First-principles data

PBEsol on HSE06 geometries predicts that a pair made of an Ag-for-Zn substitution and a N-for-O substitution in wurtzite zinc oxide (charge 0, spin 1, about C1 symmetry, nucleus: Zn with 3 O at 1.95 to 1.98 Å and 1 N at 1.97 Å, 1.97 Å from the atom with the most spin) (remark: the ground state is unsure) has a CQ(⁶⁷Zn) of 6.41 MHz and a N↑ − N↓ in the atom's Voronoi cell of 0.034 electrons.